Formula	System	Theory	Remark	Overall ΔE‡ (no ZPE correction) [eV]
inward diffusion of Cl at the Si/Ti-terminated Ti5Si3(0001) surface	2.1 Cl atoms/nm², from its most stable site on the surface to that up to 2.15 Å deep	RPBE on rescaled rev-vdW-DF2 geometries	not checked against measurements	3.99